Computed values

formula	space group	system	functional	remark	substitution energy [eV]
trigonal GeSb4Te7	-	Bi atom occupying a Sb lattice site (Bi_Sb) (site 1 of 2), 1 out of 16	r2SCAN+rVV10	-	-0.30
CoNiO2	R-3m	H atom occupying an O lattice site (H_O), 1 out of 14	PBE	-	2.17
MgGa2GeN4	I-4	Zn atom occupying a Ga lattice site (Zn_Ga) (site 2 of 2), 1 out of 10	r2SCAN	-	2.56
ordered In0.5Al1.5O3	R3	Zn atom occupying an In lattice site (Zn_In), 1 out of 4	LDA	doubtful: it includes the strain energy of another functional's geometry	1.88
NiSbS	P213	Se substituting for S, 1 in 8	PET-MAD-S 1.6 (machine-learned potential)	-	0.24
Ti2NCl	P-6m2	C atom occupying a N lattice site (C_N), 1 out of 9	PBE	-	1.61
Sn3Ge4SeTe6	Cm	Al atom occupying a Ge lattice site (Al_Ge) (site 1 of 4), 1 out of 12	PBEsol	doubtful	-0.03
Ga3Al3As3SbP2	P31m	Si atom occupying a Ga lattice site (Si_Ga), 1 out of 9	PET-MAD-S 1.6 (machine-learned potential)	-	0.78
W2CuAl5	P4/mmm	Ge atom occupying an Al lattice site (Ge_Al) (next to 6 Al, 2 Cu and 4 W), 1 out of 20	PET-OMAD-S (machine-learned potential)	-	0.41
Ti8C5	R-3m	N atom occupying a C lattice site (N_C) (site 2 of 3), 1 out of 10	r2SCAN	-	-2.08
CsCd4As3	P4/mmm	Ba atom occupying a Cs lattice site (Ba_Cs), 1 out of 4	LDA	-	-0.68
ordered Na0.5Li0.5NbO3	R3	Mg atom occupying a Li lattice site (Mg_Li), 1 out of 4	PBE	doubtful: it includes the strain energy of another functional's geometry	-0.11
Rb4Pd3Ni3S8	C2	Cr substituting for Ni (site 3 of 3), 1 in 6	r2SCAN	-	-0.51
Pb2ScTaO6	Amm2	Sb atom occupying a Pb lattice site (Sb_Pb), 1 out of 6	RPBE	doubtful: it includes the strain energy of another functional's geometry	1.75
Ti2NBr	P-6m2	C substituting for N, under -1% of biaxial strain in the (0001) plane (on the ordered crystal's own axes), 1 in 9	SevenNet-0 (machine-learned potential)	-	1.65
Mo6InAs	Pm-3	Ga atom occupying an In lattice site (Ga_In), 1 out of 4	PET-OMAD-S (machine-learned potential)	-	-1.51